First-principles data

| Crystal | Symmetry | Method | Volume [Å³/atom] |
|---|---|---|---|
| Hf2ON2 | C2 | r2SCAN | 13 |
| CaNiSn₄ | Cmcm, No. 63 | r2SCAN | 24 |
| ZrAuZn | P6̄m2, No. 187 | r2SCAN | 18 |
| YAg₂SnS₄ | I4̄m2, No. 119 | r2SCAN | 21 |
| RhRuS4 | P21/c | r2SCAN | 15 |
| TiTaFe2 | Fm-3m | r2SCAN | 14 |
| Sc₃RuPt₂ | P3̄m1, No. 164 | r2SCAN | 17 |
| Tl2ZrW3O12 | C2 | r2SCAN | 16 |
| Hf4ZnC3 | P63/mmc | r2SCAN | 14 |
| SrLaPt₄ | F4̄3m, No. 216 | r2SCAN | 20 |
| Sc3ZrAg2 | P4/mmm | r2SCAN | 21 |
| TiIrAuZn | P4mm, No. 99 | r2SCAN | 15 |